First-principles data

Within DFT-PBEsol, a (111) thin film of Au3Li (thickness ≈ 9 Å) (remark: doubtful) is found to have a density of states within about 0.2 eV of the Fermi level of 0.300 states/eV per atom.
Within PBE+D3(BJ), hexagonal gallium(II) telluride is found to have a density of states within about 0.2 eV of the Fermi level of 0.016 states/eV per atom.
Within vdW-DF-C09, ReRu (#166) is found to have a density of states within about 0.2 eV of the Fermi level of 0.984 states/eV per atom and a mean Fermi velocity of 5.677 10⁵ m/s.
A (0001) thin film of IrRu (~9 Å thick ({0001} of the parent hexagonal lattice)) was studied in DFT-PBEsol, where its density of states within about 0.2 eV of the Fermi level equals 0.914 states/eV per atom.
Within DFT-PBEsol, a (110) thin film of boron monoarsenide (approx. thickness 14 Å, P instead of the outermost As) (remark: doubtful) is found to have a density of states within about 0.2 eV of the Fermi level of 0.044 states/eV per atom.
a (11-20)-oriented CoNi surface (#166) (6.1 Å thick layer) was studied in DFT (LDA), where its density of states within about 0.2 eV of the Fermi level equals 1.430 states/eV per atom and its largest spin moment on one atom equals 1.836 μB.
GeSiW (#12) was studied in DFT-PBEsol, where its density of states within about 0.2 eV of the Fermi level equals 0.165 states/eV per atom.
Within DFT-r2SCAN, the (10-10) surface of alpha-Ta2C (P-3m1) (8.0 Å film) is found to have a density of states within about 0.2 eV of the Fermi level of 0.715 states/eV per atom.
Within DFT-PBE, SSeTi (#156) is found to have a density of states within about 0.2 eV of the Fermi level of 0.248 states/eV per atom and a mean Fermi velocity of 3.676 10⁵ m/s.
A (110) film of Cu (about 8 Å thick) was studied in DFT-PBE (remark: doubtful), where its density of states within about 0.2 eV of the Fermi level equals 0.287 states/eV per atom.
A two-dimensional structure of Se4SnZr (#10) (1-layer slab) was studied in PBE+D3(BJ), where its density of states within about 0.2 eV of the Fermi level equals 0.204 states/eV per atom.
a (110)-oriented rock salt lanthanum monophosphide surface (#225) (12.7 Å thick layer) was studied in DFT-PBE (remark: doubtful), where its density of states within about 0.2 eV of the Fermi level equals 0.171 states/eV per atom.
a (010)-oriented niobium diantimonide surface (#12) (7.2 Å thick layer) was studied in DFT-PBEsol, where its density of states within about 0.2 eV of the Fermi level equals 0.626 states/eV per atom.
Within DFT-PBE, a (100) thin film of Ge4MnNb (~8 Å thick ({001} of the parent tetragonal lattice), outermost Ge replaced by Pb) is found to have a density of states within about 0.2 eV of the Fermi level of 0.840 states/eV per atom, a spin polarisation near the Fermi level of -17.62 % and a largest spin moment on one atom of 2.613 μB.
The (11-20) surface of CoAg (R-3m) (8.1 Å film) was studied in DFT-PBE, where its density of states within about 0.2 eV of the Fermi level equals 1.114 states/eV per atom, its spin polarisation near the Fermi level equals -67.95 % and its largest spin moment on one atom equals 1.851 μB.
Within optB86b-vdW, a (001)-oriented B19 IrW surface (14.6 Å thick layer) is found to have a density of states within about 0.2 eV of the Fermi level of 0.806 states/eV per atom.
Within DFT (LDA), a (010)-oriented titanium monosilicide surface (#65) (10.3 Å thick layer) is found to have a density of states within about 0.2 eV of the Fermi level of 0.770 states/eV per atom.
Within WC, Sc3Cd (P63/mmc) is found to have a density of states within about 0.2 eV of the Fermi level of 1.497 states/eV per atom.
Within DFT-PBEsol, a (111)-oriented CdZr3 surface (#221) (7.6 Å thick layer) is found to have a density of states within about 0.2 eV of the Fermi level of 1.512 states/eV per atom.
a (11-20)-oriented RuW surface (#166) (4.1 Å thick layer) was studied in DFT-PBEsol, where its density of states within about 0.2 eV of the Fermi level equals 1.014 states/eV per atom.
Within DFT-PBEsol, elemental iron (#225) (remark: doubtful) is found to have a density of states within about 0.2 eV of the Fermi level of 1.626 states/eV per atom and a mean Fermi velocity of 3.750 10⁵ m/s.
layered LiMoO2 (#166) was studied in DFT-PBEsol, where its density of states within about 0.2 eV of the Fermi level equals 0.242 states/eV per atom and its mean Fermi velocity equals 6.627 10⁵ m/s.
A (111) film of Ni3Ga (about 8 Å thick) was studied in RPBE, where its density of states within about 0.2 eV of the Fermi level equals 0.951 states/eV per atom, its spin polarisation near the Fermi level equals -44.54 % and its largest spin moment on one atom equals 0.299 μB.
A two-dimensional structure of tungsten telluride (#31) (1-layer slab) was studied in DFT (LDA), where its density of states within about 0.2 eV of the Fermi level equals 0.177 states/eV per atom.